DFT results

Q: What does r2SCAN+rVV10 give for a shorted capacitor of polar (Pca21) ZrO2 (001) between Cu(111) electrodes (8 cation planes thick, fcc Cu strained to fit the film, abrupt single-domain model, polarization counted from cubic fluorite) (remark: not checked against measurements)?
A: The electrode ε2 (lower principal value, matched to film, tensile +) is -4.4 % and the major principal strain imposed on the electrode to fit the film (positive in tension) is 1.1 %.

Q: What does r2SCAN+rVV10 give for a wurtzite-phase GaN(0001) film with top and bottom NiAl(110) electrodes shorted together (8 cation layers thick, CsCl-type NiAl strained to match the film, abrupt interfaces, single domain) (remark: not checked against measurements)?
A: The electrode ε2 (lower principal value, matched to film, tensile +) is -3.6 % and the major principal strain imposed on the electrode to fit the film (positive in tension) is -1.6 %.

Q: What does r2SCAN+rVV10 give for a shorted HfO2-based FeCAP (Pca21 phase, (001) orientation) with WSi2(001) electrodes terminated by silicon (8 cation planes thick, tetragonal WSi2 strained to fit the film, abrupt single-domain model, polarization counted from cubic fluorite) (remark: not checked against measurements)?
A: The electrode ε2 (lower principal value, matched to film, tensile +) is -1.1 % and the major principal strain imposed on the electrode to fit the film (positive in tension) is 3.0 %.

Task: estimate the r2SCAN+rVV10 result for an orthorhombic (Pca2_1) HfO2(001) ferroelectric capacitor with N-terminated WN(0001) electrodes at zero bias (8 cation layers thick, NiAs-type WN strained to match the film, abrupt interfaces, single domain, polarization referenced to cubic fluorite) (remark: not checked against measurements).
Answer: electrode ε2 (lower principal value, matched to film, tensile +) 6.4 % and major principal strain imposed on the electrode to fit the film (positive in tension) 6.7 %

Q: What does r2SCAN+rVV10 give for a short-circuited SrRuO3(001)/wurtzite AlN(0001)/SrRuO3(001) capacitor with RuO2-terminated electrodes (8 cation planes thick, cubic perovskite SrRuO3 strained to fit the film, single domain) (remark: not checked against measurements)?
A: The electrode ε2 (lower principal value, matched to film, tensile +) is -3.1 % and the major principal strain imposed on the electrode to fit the film (positive in tension) is 0.7 %.

Task: estimate the r2SCAN+rVV10 result for a shorted metal-ferroelectric-metal structure of Pca2_1 Hf0.5Zr0.5O2(001) with Mo(110) as top and bottom electrodes (8 cation planes thick, ordered alloy, bcc Mo strained to fit the film, single domain, polarization counted from cubic fluorite) (remark: not checked against measurements).
Answer: electrode ε2 (lower principal value, matched to film, tensile +) 0.7 % and major principal strain imposed on the electrode to fit the film (positive in tension) 2.6 %

Q: What does r2SCAN+rVV10 give for a RhAl(110)/Pca2_1-Hf0.5Zr0.5O2(001)/RhAl(110) heterostructure under short-circuit boundary conditions (ferroelectric: ordered alloy, 8 cation layers, single domain, electrodes: CsCl-type RhAl strained to the ferroelectric, interfaces: abrupt, polarization reference: cubic fluorite) (remark: not checked against measurements)?
A: The electrode ε2 (lower principal value, matched to film, tensile +) is 1.8 % and the major principal strain imposed on the electrode to fit the film (positive in tension) is 3.6 %.

Task: estimate the r2SCAN+rVV10 result for a wurtzite GaN(0001) film sandwiched between Ta-terminated TaN(111) electrodes under short-circuit conditions (8 cation layers thick, rock-salt TaN strained to match the film, single domain) (remark: not checked against measurements).
Answer: electrode ε2 (lower principal value, matched to film, tensile +) 2.5 % and major principal strain imposed on the electrode to fit the film (positive in tension) 2.5 %

Task: estimate the r2SCAN+rVV10 result for a wurtzite-phase AlN(0001) layer between two molybdenum (110) contacts held at the same potential (monodomain ferroelectric 6 cation layers thick, bcc Mo strained to be commensurate with it, sharp interfaces) (remark: not checked against measurements).
Answer: electrode ε2 (lower principal value, matched to film, tensile +) -1.3 % and major principal strain imposed on the electrode to fit the film (positive in tension) 0.8 %

Q: What does r2SCAN+rVV10 give for a SrRuO3/t-BaTiO3 (P4mm)/SrRuO3 (001) junction with SrO-terminated electrodes at zero bias (short circuit) (17 cation-containing layers, TiO2 facing the electrodes, cubic SrRuO3 perovskite strained into registry with the film, atomically abrupt, monodomain) (remark: not checked against measurements)?
A: The electrode ε2 (lower principal value, matched to film, tensile +) is 1.2 % and the major principal strain imposed on the electrode to fit the film (positive in tension) is 1.2 %.

Task: estimate the r2SCAN+rVV10 result for a wurtzite-phase AlN(0001) layer between two rhodium (111) contacts held at the same potential (monodomain ferroelectric 8 cation layers thick, fcc Rh constrained to its in-plane lattice, abrupt interfaces) (remark: not checked against measurements).
Answer: electrode ε2 (lower principal value, matched to film, tensile +) 0.1 % and major principal strain imposed on the electrode to fit the film (positive in tension) 0.1 %

Task: estimate the r2SCAN+rVV10 result for a wurtzite AlN(0001) film sandwiched between Ta-terminated TaC(111) electrodes under short-circuit conditions (tFE = 8 cation layers, TaC (rock salt) strained to the FE, abrupt interfaces, single domain) (remark: not checked against measurements).
Answer: electrode ε2 (lower principal value, matched to film, tensile +) -1.5 % and major principal strain imposed on the electrode to fit the film (positive in tension) -1.5 %

Q: What does r2SCAN+rVV10 give for a shorted MIM structure with rhodium-terminated RhAl(001) plates and a (001)-oriented P4mm KNbO3 insulator (tFE = 17 cation layers, NbO2-terminated, RhAl (CsCl type) strained to the FE lattice, sharp interfaces, single domain) (remark: not checked against measurements)?
A: The electrode ε2 (lower principal value, matched to film, tensile +) is -5.6 % and the major principal strain imposed on the electrode to fit the film (positive in tension) is -5.6 %.

Task: estimate the r2SCAN+rVV10 result for a SrRuO3/t-PbTiO3 (P4mm)/SrRuO3 (001) junction with SrO-terminated electrodes at zero bias (short circuit) (single-domain TiO2-terminated slab at -1% biaxial misfit strain, 17 cation layers thick, cubic perovskite SrRuO3 constrained to the slab's in-plane lattice, abrupt contacts) (remark: not checked against measurements).
Answer: electrode ε2 (lower principal value, matched to film, tensile +) -2.0 % and major principal strain imposed on the electrode to fit the film (positive in tension) -2.0 %

Task: estimate the r2SCAN+rVV10 result for a shorted metal-ferroelectric-metal structure of Pca2_1 Hf0.5Zr0.5O2(001) with W(110) as top and bottom electrodes (10 cation layers thick, ordered alloy, bcc W strained to match the film, abrupt interfaces, single domain, polarization referenced to cubic fluorite) (remark: not checked against measurements).
Answer: electrode ε2 (lower principal value, matched to film, tensile +) 0.3 % and major principal strain imposed on the electrode to fit the film (positive in tension) 2.1 %

Task: estimate the r2SCAN+rVV10 result for a shorted capacitor of tetragonal (P4mm) BaTiO3 (001) between Pt(001) electrodes (13 cation planes thick, ending in BaO, fcc Pt strained to fit the film, abrupt single-domain model) (remark: not checked against measurements).
Answer: electrode ε2 (lower principal value, matched to film, tensile +) 0.8 % and major principal strain imposed on the electrode to fit the film (positive in tension) 0.8 %

Q: What does r2SCAN+rVV10 give for a wurtzite Al0.67Sc0.33N(0001) film sandwiched between Si-terminated NiSi2(111) electrodes under short-circuit conditions (8 cation planes thick, ordered alloy with zigzag chains of the rarer cation, fluorite-type NiSi2 strained to fit the film, abrupt single-domain model) (remark: not checked against measurements)?
A: The electrode ε2 (lower principal value, matched to film, tensile +) is -2.9 % and the major principal strain imposed on the electrode to fit the film (positive in tension) is -2.4 %.

Q: What does r2SCAN+rVV10 give for a shorted ZrO2-based FeCAP (Pca21 phase, (111) orientation) with NiSi2(111) electrodes terminated by silicon (ferroelectric: 6 cation layers, single domain, electrodes: fluorite-type NiSi2 strained to the ferroelectric, interfaces: abrupt, polarization reference: cubic fluorite) (remark: not checked against measurements)?
A: The electrode ε2 (lower principal value, matched to film, tensile +) is -5.6 % and the major principal strain imposed on the electrode to fit the film (positive in tension) is -3.1 %.

Q: What does r2SCAN+rVV10 give for a wurtzite-phase AlN(0001) layer between two niobium (110) contacts held at the same potential (monodomain ferroelectric 8 cation layers thick, bcc Nb strained to be commensurate with it, sharp interfaces) (remark: not checked against measurements)?
A: The electrode ε2 (lower principal value, matched to film, tensile +) is -3.7 % and the major principal strain imposed on the electrode to fit the film (positive in tension) is 0.1 %.

Q: What does r2SCAN+rVV10 give for a shorted metal-ferroelectric-metal structure of Pca2_1 HfO2(001) with Pd(111) as top and bottom electrodes (sharp-interface monodomain model, 8 cation planes, fcc Pd strained to the film's in-plane cell, cubic fluorite reference for P) (remark: not checked against measurements)?
A: The electrode ε2 (lower principal value, matched to film, tensile +) is -5.3 % and the major principal strain imposed on the electrode to fit the film (positive in tension) is 5.0 %.

Q: What does r2SCAN+rVV10 give for a shorted MIM structure with nickel-terminated NiAl(001) plates and a (001)-oriented P4mm BaTiO3 insulator (tFE = 17 cation layers, TiO2-terminated, NiAl (CsCl type) strained to the FE lattice, sharp interfaces, single domain) (remark: not checked against measurements)?
A: The electrode ε2 (lower principal value, matched to film, tensile +) is -1.8 % and the major principal strain imposed on the electrode to fit the film (positive in tension) is -1.8 %.

Q: What does r2SCAN+rVV10 give for a SrVO3/t-BaTiO3 (P4mm)/SrVO3 (001) junction with VO2-terminated electrodes at zero bias (short circuit) (17 cation-containing layers, BaO facing the electrodes, cubic SrVO3 perovskite strained into registry with the film, atomically abrupt, monodomain) (remark: not checked against measurements)?
A: The electrode ε2 (lower principal value, matched to film, tensile +) is 3.8 % and the major principal strain imposed on the electrode to fit the film (positive in tension) is 3.8 %.

Task: estimate the r2SCAN+rVV10 result for an orthorhombic (Pca2_1) Hf0.5Zr0.5O2(001) ferroelectric capacitor with N-terminated NbN(111) electrodes at zero bias (abrupt monodomain MFM stack, ordered alloy of 8 cation layers, rs-NbN strained to the ferroelectric's lattice, P with respect to cubic fluorite) (remark: not checked against measurements).
Answer: electrode ε2 (lower principal value, matched to film, tensile +) -3.0 % and major principal strain imposed on the electrode to fit the film (positive in tension) -2.7 %

Task: estimate the r2SCAN+rVV10 result for a wurtzite-phase AlN(0001) layer between two gold (111) contacts held at the same potential (monodomain ferroelectric 8 cation layers thick, fcc Au constrained to its in-plane lattice, abrupt interfaces) (remark: not checked against measurements).
Answer: electrode ε2 (lower principal value, matched to film, tensile +) 6.6 % and major principal strain imposed on the electrode to fit the film (positive in tension) 6.6 %